Computed values

1. Sr2MnTeO6 (10-1) in P2_1/c, #14: r²SCAN (remark: perhaps lowered by a distortion) specific surface energy 1.2 J m-2
2. layered perovskite RbLaNb2O7 (010) in Imma, #74: r2SCAN+rVV10 (remark: may be polar) specific surface energy 1.3 J m-2
3. CuZn3GaS5 in P1, (01-2) surface: r²SCAN specific surface energy 0.5 J m-2
4. Hf4N3 in R3m, (0001) surface: r²SCAN specific surface energy 2.3 J m-2
5. ordered Mg0.8Cd0.2Se (121) in I-4, #82: r2SCAN+rVV10 (remark: may be polar) specific surface energy 0.8 J m-2
6. ordered Hf0.5Zr0.5O2 (11-1) in P2_1/c, #14: r2SCAN+rVV10 specific surface energy 1.5 J m-2
7. Cs3AlO3 (010) in P2_1/c, #14: r²SCAN specific surface energy 0.1 J m-2
8. Mg3Se2S (110) in Cmc2_1, #36: r²SCAN specific surface energy 0.6 J m-2
9. PaV3O6 in R3, (11-23) surface: r²SCAN (remark: may be polar) specific surface energy 1.5 J m-2
10. Na2Pd2Sb (111) in C2/c, #15: r²SCAN specific surface energy 0.7 J m-2
11. CuHgInTe3 (22-1) in Cc, #9: r2SCAN+rVV10 specific surface energy 0.4 J m-2
12. SmCuSb2 (102) in P4/nmm, #129: GGA-PBEsol specific surface energy 0.9 J m-2
13. BiIrSe (211) in P2_13, #198: r²SCAN (remark: may be polar) specific surface energy 1.2 J m-2
14. SrCuGe (10-11) in P-6m2, #187: r²SCAN specific surface energy 0.8 J m-2
15. ordered HgTe0.5S0.5 (11-20) in R3m, #160: r2SCAN+rVV10 specific surface energy 0.2 J m-2
16. SiTeS (101) in C2/m, #12: r²SCAN specific surface energy 0.0 J m-2
17. gold(III) oxide (001) in Fdd2, #43: r²SCAN (remark: may be polar) specific surface energy 1.0 J m-2
18. Sc6CN2 (100) in C2/m, #12: r²SCAN specific surface energy 1.3 J m-2
19. Zr2Be2Tl (210) in P4/mbm, #127: r²SCAN specific surface energy 2.0 J m-2
20. MnFeGa2 (111) in P4/mmm, #123: r²SCAN specific surface energy 1.3 J m-2
21. Mg4TeSe2S (113) in P-4m2, #115: r²SCAN specific surface energy 0.6 J m-2
22. SrNdGaO4 (110) in I4mm, #107: r2SCAN+rVV10 specific surface energy 1.4 J m-2
23. WGeAs in C2/m, (001) surface: r²SCAN specific surface energy 1.6 J m-2
24. TiW7 (100) in P4/mmm, #123: r2SCAN+rVV10 specific surface energy 3.7 J m-2
25. Ba3PbCl4F4 in P4mm, (102) surface: r2SCAN+rVV10 specific surface energy 0.5 J m-2
26. Cu7Ag (110) in Fm-3m, #225: r²SCAN specific surface energy 1.6 J m-2
27. GdZnGa3 (110) in Pm-3m, #221: r2SCAN+rVV10 specific surface energy 0.9 J m-2
28. TlBiF4 in P21/m, (100) surface: r²SCAN specific surface energy 0.2 J m-2
29. Na5Pd2Tl5 (20-1) in C2/m, #12, a different cut: r²SCAN specific surface energy 0.4 J m-2
30. 4H-BaRhO3 in P63/mmc, (10-10) surface: r²SCAN specific surface energy 0.9 J m-2
31. NbAs in I41md, (114) surface: r2SCAN+rVV10 specific surface energy 2.4 J m-2
32. ScGeTe4 (011) in Cmc2_1, #36: r2SCAN+rVV10 specific surface energy 0.3 J m-2